First-principles data

Y$_2$Pt$_3$ZnSn$_4$ [P$\bar{4}$m2, #115] by r²SCAN -> real dielectric function ε$_1$(633 nm) 4.2, imaginary part of the dielectric constant at a wavelength of 633 nm 17
EuPtH6 [R-3m] by r²SCAN -> real dielectric function ε$_1$(633 nm) 4.7, imaginary part of the dielectric constant at a wavelength of 633 nm 0.75